Simulation summary

KIn2Br3 (Cmcm) was studied in r2SCAN+rVV10, where its enthalpy of formation equals -1.12 eV per atom.
Within DFT-PBE, PdCsSb (P4/nmm, No. 129) is found to have an atomic volume of 44.0 Å3/atom.
MnCoZnO3 (Cc, No. 9) was studied in r2SCAN+U, where its net spin moment equals 0.00 μB/atom.
Within HSE06 under pressure (with r2SCAN+rVV10's cells and pressures), CsAgF2 (P4/nmm) is found to have a change in the lowest direct HSE06 energy gap per unit volumetric strain of -2.39 eV.